Calculated properties

Crystal	Space group	System	Method	Remark	Nuclear quadrupole coupling constant C_Q of ⁴⁷Ti [MHz]	Voronoi atomic spin population ρ [electrons]
rutile TiO2	P42/mnm	F on O's site next to Mg on Ti's site, charge 0, spin 1/2, about C1 symmetry, nucleus: Ti with 6 O at 1.85 to 2.11 Å, 2.11 Å from the atom with the most spin	r2SCAN on HSE06 geometries	this charge is never the stable one	-13.3	-0.025